[r²SCAN] rhombohedral ordered In0.75Al0.25Sb (R-3m): D(E) averaged from about 0.2 eV below to about 0.2 eV above EF = 0.570 states/eV per atom
[WC] CoPtAl2 (P21), +1.5% uniaxial strain along [100]: D(E) averaged from about 0.2 eV below to about 0.2 eV above EF = 0.680 states/eV per atom, spin polarization P close to the Fermi level = -18.16 %, maximum site-projected spin moment = 0.502 μB